Calculated properties

At the r2SCAN+rVV10 level, orthorhombic YBF [Cmcm] shows a mass density of 5.02 g cm⁻³, a signed distance to the hull of all other phases (positive above) of 66 meV atom⁻¹, a cohesive energy (E_coh) of 6.12 eV/atom and a D(E_F) of 0.28 per eV per atom.